DFT results

Formula, System, Method, Remark, Initial-state In 1s binding-energy shift (relative to its element's mean in the defect-free film) [eV], Initial-state In 1s binding-energy shift (relative to the same atom without the defect) [eV]
amorphous InGaZnO4 of low density (4.75 g/cm³), "In atom (with a share of the trapped electrons; neighbours O at 2.10, 2.14 and 2.21 Å; nearest metal Zn at 2.63 Å; 4.96 Å from the defect) at interstitial H (charge -1; as a hydroxyl; nearest metals Zn at 2.4 Å, In at 2.7 Å, Ga at 3.0 Å, Zn at 3.4 Å and Zn at 4.0 Å)", r2SCAN, "not checked against measurements; a learned potential made the glass; metals trap two of the electrons, and in HSE06 such forms are almost never as stable as charge +1; includes a lasting rearrangement of the glass; without the cell's charged background, about 0.2 eV higher per unit of positive charge; with the core hole its sign may differ", -0.01, 0.37